Crystal & Space group & Case & Method & Result \\
\hline
LiNbO2 & P63/mmc & -3% uniaxial strain along [11-20], other dimensions held & r2SCAN & ⟨dNN⟩ 2.081 Å; d_min(Nb–first shell) 2.114 Å; longest center-to-vertex distance in the Nb coordination polyhedron 2.140 Å \\
Se2 V1 & Pbca & on the lattice of HfSe2 & r2SCAN & ⟨dNN⟩ 2.480 Å; mean distance d_avg of the 7 nearest atoms from the V site 2.687 Å \\
AlB2-type TiB2 & P6/mmm & -2.25% uniaxial strain along [11-20], other dimensions held & r2SCAN & ⟨dNN⟩ 1.931 Å; d_min(Ti–first shell) 2.354 Å; longest center-to-vertex distance in the Ti coordination polyhedron 2.377 Å \\
C1 Ni2 & I4/mcm & - & r2SCAN & ⟨dNN⟩ 2.069 Å; cell parameter a 4.700 Å; lattice parameter c 4.708 Å; mean distance d_avg of the 4 nearest atoms from the Ni site 2.069 Å \\
MgNbGa2 & P4/mmm & on the lattice of MgZrGa2 & r2SCAN & ⟨dNN⟩ 2.907 Å; mean distance d_avg of the 12 nearest atoms from the Nb site 2.932 Å \\
2H-ScCuO2 & P63/mmc & +3.38% shear strain between [0001] and [11-20] & r2SCAN & ⟨dNN⟩ 1.902 Å; d_min(Sc–first shell) 2.122 Å; longest center-to-vertex distance in the Sc coordination polyhedron 2.124 Å \\
Lu2 N1 & R-3m & on the lattice of Sc2N & r2SCAN & ⟨dNN⟩ 2.264 Å; mean distance d_avg of the 3 nearest atoms from the Lu site 2.264 Å \\
Cu1 In4 S1 Sb4 & R3m & on the lattice of CdIn4Sb4S & r2SCAN & ⟨dNN⟩ 2.718 Å; mean distance d_avg of the 4 nearest atoms from the Cu site 2.654 Å \\